Calculated properties

Formula, System, Functional, Vertical position of O above the clean surface's outermost atoms [Å], r(O–nearest Rh) [Å], Shortest distance from this oxygen atom to another oxygen atom of the layer [Å], Bader charge on O [e]
subsurface interstitial O under the Rh(100) surface, "the most weakly bound atom of an adsorbed layer of 5.2 O atoms/nm² (3 per cell), with the others left on the surface, most stable site up to 2.15 Å deep", rev-vdW-DF2, -0.38, 1.94, 3.89, -0.85